First-principles data

The reaction O-H* + Ru(EtCp)2 → O-Ru(EtCp)* + EtCpH (Ru(EtCp)2 = bis(ethylcyclopentadienyl)ruthenium) at a full inhibitor layer of methanesulfonic acid (bound by MeSO3H + OH* → CH3SO3* + H2O; 3.4 per nm²), less one molecule per cell, on amorphous SiO2 with 4.1×10¹⁴ OH/cm² (at a gas pressure of 10 Pa, in a 1.45 nm² simulation cell) was studied in transition-state theory on ωB97M-V//r2SCAN+rVV10 (remark: not checked against measurements; from a constrained structure, not a true saddle; one patch of a glass that a learned potential made; the slab has a lower form; with estimated vibrations), where its log10 of the net rate per site in s⁻¹, ignoring competing reactions (150 °C) equals -30.6, its log10 of the net rate per site in s⁻¹, ignoring competing reactions (250 °C) equals -25.4 and its log10 of the net rate per site in s⁻¹, ignoring competing reactions (350 °C) equals -21.8.